r2SCAN run on Cd2TeS (space group R3m) finished: density = 5.30 g/cm³, energy above competing phases = 54 meV/atom, cohesive energy = 2.48 eV/atom